compound, symmetry, system, functional, result
La15GdO24, C2, -, r2SCAN meta-GGA, theoretical E_gap 3.91 eV
quartz (SiO2), P3_221, S_O-Na_i, HSE06 hybrid DFT, (0/-1) thermodynamic transition level above the valence band edge 5.54 eV; (0/-1) thermodynamic transition level below the conduction band edge 2.25 eV